Calculated properties

| compound | symmetry | case | theory | result |
|---|---|---|---|---|
| Ba2ZnTeO6 | Fm-3m | - | DFT (r2SCAN) | hole effective mass in the Fröhlich model 2.1 m_e; Fröhlich effective mass for electrons 0.24 m_e |
| Cu2GaAlS4 | I-4 | at 600 K | DFT (r2SCAN) | κ_lat 3.6 W/(m·K); lattice thermal conductivity κ_pure of isotopically pure material 3.6 W/(m·K); lattice contribution to the thermal conductivity with 100 nm grains 1.8 W/(m·K); thermal diffusivity due to phonons 1.6 mm²/s; CV/V 2.17 MJ/(m³ K); heat-capacity-weighted phonon–phonon linewidth in per cent of frequency 5.9 |
| quadruple perovskite Cs4Bi2MnCl12 | - | - | r2SCAN+U+rVV10 | rms vibrational amplitude of cesium in the c direction at 298 K 0.175 Å; root mean square atomic displacement (Cs, ⊥ c, 298 K) 0.175 Å; rms vibrational amplitude of bismuth in the c direction at 298 K 0.118 Å; root mean square atomic displacement (Bi, ⊥ c, 298 K) 0.123 Å; rms vibrational amplitude of manganese in the c direction at 298 K 0.113 Å; root mean square atomic displacement (Mn, ⊥ c, 298 K) 0.122 Å |
| ZnNi4O5 | C2/m | at 300 K | r2SCAN+U | κ_lat 19 W/(m·K); lattice thermal conductivity κ_pure of isotopically pure material 20 W/(m·K); lattice contribution to the thermal conductivity with 100 nm grains 9.8 W/(m·K); thermal diffusivity due to phonons 5.3 mm²/s; CV/V 3.66 MJ/(m³ K); heat-capacity-weighted phonon–phonon linewidth in per cent of frequency 2.1 |